Calculated properties

MnPt6Al in P4/mmm by r2SCAN+SOC -> magnetic anisotropy constant K -0.33 MJ/m³, E_MCA -0.25 meV per magnetic atom
Co2 Cr3 Ga2 in R3m, #160 by r2SCAN+SOC -> magnetic anisotropy constant K -0.26 MJ/m³, E_MCA -0.029 meV per magnetic atom
Mn3 P1 S8 in R-3m, #166 by r2SCAN+SOC -> magnetic anisotropy constant K -0.11 MJ/m³, E_MCA -0.050 meV per magnetic atom
spinel magnesium chromite by r2SCAN+SOC -> magnetic anisotropy constant K 0.081 MJ/m³, E_MCA 0.018 meV per magnetic atom
Co1 Ge1 Zr1 in P4/nmm, #129 by r2SCAN+SOC -> magnetic anisotropy constant K 0.019 MJ/m³, E_MCA 0.0057 meV per magnetic atom
B2 Fe1 V2 in Immm, #71 by r2SCAN+SOC -> magnetic anisotropy constant K 0.090 MJ/m³, E_MCA 0.026 meV per magnetic atom, μ₀H_a 0.46 T, magnetic hardness parameter √(K/(μ₀M_s²)) 0.69, theoretical maximum energy product 48 kJ/m³
Fe3Rh2 in I4/mmm by r2SCAN+SOC -> magnetic anisotropy constant K 0.49 MJ/m³, E_MCA 0.067 meV per magnetic atom, μ₀H_a 0.61 T, magnetic hardness parameter √(K/(μ₀M_s²)) 0.39, theoretical maximum energy product 692 kJ/m³
Y2Mn2C3 in C2/m by r2SCAN+SOC -> magnetic anisotropy constant K 0.18 MJ/m³
Ni2PdPt in Pmmm by r2SCAN+SOC -> magnetic anisotropy constant K 2.07 MJ/m³, E_MCA 0.34 meV per magnetic atom, μ₀H_a 9.1 T, magnetic hardness parameter √(K/(μ₀M_s²)) 2.81, theoretical maximum energy product 65 kJ/m³
Al1 Fe4 Ga1 Ti2 in P4/mmm, #123 by r2SCAN+SOC -> magnetic anisotropy constant K 0.12 MJ/m³, E_MCA 0.037 meV per magnetic atom, μ₀H_a 1.1 T, magnetic hardness parameter √(K/(μ₀M_s²)) 1.47, theoretical maximum energy product 14 kJ/m³
Al3 Cr1 Rh4 in Pmmm, #47 by r2SCAN+SOC -> magnetic anisotropy constant K 0.13 MJ/m³, E_MCA 0.086 meV per magnetic atom
Co1 Ni1 in I41/amd, #141 by r2SCAN+SOC -> magnetic anisotropy constant K -0.065 MJ/m³, E_MCA -0.0043 meV per magnetic atom [observed: Co0.5Ni0.5 (alloy, Fm-3m): magnetic anisotropy constant -0.0108 MJ/m³ (293 K, K1; composition in %)]
Mn2 Ni9 Sc1 in P4/mmm, #123 by r2SCAN+SOC -> magnetic anisotropy constant K -0.18 MJ/m³, E_MCA -0.016 meV per magnetic atom
Co1 Fe5 Si2 in P-4m2, #115 by r2SCAN+SOC -> magnetic anisotropy constant K -0.052 MJ/m³, E_MCA -0.0048 meV per magnetic atom
Al4 Mn1 Ni5 in P4/mmm, #123 by r2SCAN+SOC -> magnetic anisotropy constant K -0.41 MJ/m³, E_MCA -0.10 meV per magnetic atom
Fe14 Ge1 Mo1 in Cmmm, #65 by r2SCAN+SOC -> magnetic anisotropy constant K 0.31 MJ/m³, E_MCA 0.027 meV per magnetic atom, μ₀H_a 0.37 T, magnetic hardness parameter √(K/(μ₀M_s²)) 0.30, theoretical maximum energy product 519 kJ/m³